Simulation summary

According to GW (G0W0 from PBE), cubic strontium titanium oxide (space group No. 221) (+2% uniaxial deformation along [110]) has a calculated lowest direct bandgap of 3.522 eV. Experimentally, unstrained SrTiO3 (cubic perovskite, Pm-3m) has a smallest direct gap of 3.75 eV (Γ-Γ). According to revPBE, rutile (titania) has a calculated lowest direct bandgap of 1.904 eV. When TiO2 (P42/mnm) is measured, the smallest direct gap is 3.2 eV (rutile).